Q: What does B3LYP give for tetragonal Al₂CO in I4̄2d?
A: The calculated band gap is 3.5 eV.

Task: estimate the r2SCAN meta-GGA result for triclinic As₃CdMgSbSi₂ in P1.
Answer: hole mass (harmonic mean over directions) 0.214 m_e, highest zone-centre vibration of the computed cell 377.7 cm⁻¹ and energy of mixing from MgCdSi2As4 and MgCdSi2Sb4 in the I-4 structure 15.57 meV/atom

Q: What does BEEF-vdW give for tetragonal Ba₂H₄Pt in I4/mmm (remark: without LO-TO splitting)?
A: The highest zone-center phonon is 1936 cm-1.

Q: What does HSE06 hybrid DFT give for orthorhombic O₂SrZn in Pnma (external pressure of 8 GPa) (remark: without LO-TO splitting)?
A: The highest zone-center phonon is 674 cm-1.

Q: What does HISS give for rhombohedral AgCl₆Na₂Tl in R3?
A: The calculated band gap is 3.0 eV.

Q: What does rVV10 give for WTlOBr4 in C2/m?
A: The bulk modulus is 33 GPa.

Task: estimate the HSE06 hybrid DFT result for tetragonal C₄GePb₅ in I4̄m2.
Answer: density of states within about 0.2 eV of the Fermi level 0.119 states/eV per atom

Task: estimate the HSE06 hybrid DFT result for monoclinic CdHgMg₂Se₅Zn in Cm (lattice parameters set to Mg₂CdHgZnS₅ values).
Answer: calculated band gap 2.4 eV

Q: What does DFT (PBEsol) give for orthorhombic AlBNP in Pmm2 (ε_biax = -1% in the (010) plane)?
A: The lowest optical phonon at the zone centre (negative if imaginary) is 269.1 cm⁻¹.

Q: What does PET-OMat-S (machine-learned potential) give for cubic Cu₄LaZn in F4̄3m?
A: The shear modulus (Hill average) is 29.29 GPa, the Young's modulus (Hill average) is 79.32 GPa, the elastic constant C11 is 124.5 GPa, the elastic constant C12 is 73.49 GPa, the elastic constant C44 is 32.14 GPa and the Poisson's ratio (Hill average) is 0.354.

Q: What does PET-OMAD-S (machine-learned potential) give for trigonal Ge₈Si₃Sn in P3m1?
A: The formation energy is 0.0 eV/atom.

Task: estimate the MS2 result for tetragonal KRb₃Se₂ in P4̄m2 (lattice parameters set to Rb₃KS₂ values).
Answer: calculated smallest direct gap 2.506 eV

Task: estimate the HSE06 hybrid DFT result for trigonal AsB₃N₂ in P3m1 (lattice parameters set to B₃N₂P values).
Answer: calculated band gap 0.0 eV

Task: estimate the DFT-LDA result for Cu2ZnSiS3Te in Cm.
Answer: volume 19 Å³/atom

Task: estimate the r2SCAN meta-GGA result for monoclinic K₃LaS₆Tb₂ in C2/m.
Answer: volume 27 Å³/atom

Q: What does r²SCANh give for rhombohedral F₆NaRu in R3̄ (ε_biax = -0.5% in the (0001) plane)?
A: The largest spin moment on one atom is 2.248 μB.

Task: estimate the HSE06 hybrid DFT result for rhombohedral Au₂GeSb in R3m.
Answer: density of states within about 0.2 eV of the Fermi level 0.402 states/eV per atom and mean Fermi velocity 9.763 10⁵ m/s

Q: What does HSE06 hybrid DFT give for CsAuF6 in R-3 (-3% biaxial strain in the (10-10) plane)?
A: The calculated smallest direct gap is 4.502 eV.

Q: What does DFT (PBEsol) give for tetragonal CoSn₂ in I4/mcm?
A: The resistivity times mean free path, ρλ (along c) is 19.79 10⁻¹⁶ Ω m².

Q: What does r2SCAN meta-GGA give for tetragonal CGa₂Ti₆ in P4/mmm?
A: The density of states within about 0.2 eV of the Fermi level is 0.944 states/eV per atom.

Task: estimate the MACE-MPA-0+D3(BJ) (machine-learned potential) result for monoclinic AsS₂Sc₃Se₄ in Cm.
Answer: bulk modulus 46 GPa

Q: What does DFT (PBEsol) give for monoclinic AlInN₃Sc in C2/m?
A: The formation energy is -1.0 eV/atom.

Task: estimate the HSE06 hybrid DFT result for tetragonal GeO₄Sn in I4̄m2 (ε_biax = -0.8% in the (001) plane).
Answer: calculated smallest direct gap 3.812 eV

Q: What does r²SCAN0 give for orthorhombic AlInPSb in Pmm2 (ε_biax = -1% in the (001) plane)?
A: The calculated smallest direct gap is 1.715 eV.

Task: estimate the r2SCAN meta-GGA result for orthorhombic AlMoV₂ in Ama2.
Answer: formation energy -0.2 eV/atom

Q: What does r2SCAN meta-GGA give for orthorhombic Si₆Ti₂Zr in C222?
A: The density is 4.395 g/cm³, the mean distance to the nearest neighbour is 2.586 Å, the lattice constant a is 4.851 Å, the lattice constant b is 8.301 Å, the lattice constant c is 6.671 Å and the mean distance from the Ti site to its 10 nearest neighbours is 2.716 Å.

Q: What does TPSS give for orthorhombic Cd₂PbSe₃ in Imm2?
A: The electron effective mass is 0.38 m_e.

Task: estimate the r2SCAN meta-GGA result for orthorhombic AgCsRbSb in Ama2 (under biaxial strain of +3% in the (001) plane, other dimensions fixed).
Answer: mean distance to the nearest neighbour 3.260 Å, shortest distance from Ag to its first shell of neighbours 2.718 Å and longest distance from Ag to its first shell of neighbours 2.718 Å

Task: estimate the r2SCAN meta-GGA result for tetragonal MgN₄SnY₂ in I4̄2m.
Answer: volume 16 Å³/atom

Q: What does MACE-MPA-0 (machine-learned potential) give for tetragonal Al₃Co₂Pt in P4/mmm (remark: doubtful: it relaxed to a cell whose proportions differ from the given one's by over 8%)?
A: The bulk modulus is 194 GPa.

Task: estimate the vdW-DF-cx result for cubic H₆IrNaPb in F4̄3m.
Answer: electron effective mass 0.48 m_e

Task: estimate the r2SCAN meta-GGA result for monoclinic Al₄GeO₈ in C2/m (ε_[100] = +1%, uniaxial).
Answer: lowest optical phonon at the zone centre (negative if imaginary) 173.5 cm⁻¹, mean electronic relative permittivity 3.024 and long-wavelength refractive index (mean over directions) 1.739